Li6Cl2I3Br (space group P1)
functional: DFT-r2SCAN
mean distance from Br to its 4 nearest neighbours: 2.558 Å

TlAgNa2Br5Cl (space group #1)
functional: DFT-r2SCAN
mean distance from Br to its 4 nearest neighbours: 2.897 Å